First-principles data

Within PBEsol on r2SCAN+rVV10 geometries, a free-standing (111) slab of polar orthorhombic (Pca21) HfO2 with 5 cation layers (polar axis c, with 4 × (O replaced by 2 F) on each face per 45 Å² cell) (remark: not checked against measurements) is found to have a vacuum level on the side the polarization points toward minus that on the opposite side of -0.46 eV.
a free-standing (101) slab of polar orthorhombic (Pca21) Hf0.5Zr0.5O2 with 8 cation layers (polar axis c, Hf and Zr in alternate planes, with 3 HF taken up on each face per 37 Å² cell) was studied in LDA on r2SCAN+rVV10 geometries (remark: not checked against measurements; it may have no barrier to the lower form; sensitive to the arrangement of H; only metastable), where its vacuum level on the side the polarization points toward minus that on the opposite side equals -2.29 eV.